r2SCAN on r2SCAN+rVV10 geometries predicts that a C atom (bonded to 3 H and N; one of 6 alike) of intact adsorbed HfCp(NMe2)3 on hydroxylated (001) surface of monoclinic HfO2 with 7.6 bridging OH groups per nm² (θ = 0.95 nm⁻²) (remark: partly dissociated, with a bond stretched by over 18%; at best metastable, as a reacted form is lower) has a Bader charge of C (ground state) of 0.33 e, a Bader charge of C (with the core hole, counting its charge) of -0.76 e, an adsorbate's gain of Bader electrons with the core hole (which overstates the charge transfer) of 0.15 and a range of the initial-state C 1s shifts over the like atoms (highest less lowest) of 0.83 eV.